Crystal, System, Theory, Mean bond length from Sr to the ligand's carboxyl O [Å], Mean bond length from Sr to the ligand's amine N [Å], Mean bond length from Sr to water [Å], Number of hydrogen bonds donated to the outer waters, Number of hydrogen bonds accepted from the outer waters
aqueous species Sr(C10H12N2O8)(H2O)3²⁻, "tricapped trigonal prismatic, singlet, ligand bound by 2 amine N and 4 carboxyl O; ligand, in any protonation state: ethylenediaminetetraacetate", B3LYP-D4/C-PCM with 12 explicit outer waters, 2.584, 2.844, 2.798, 6, 11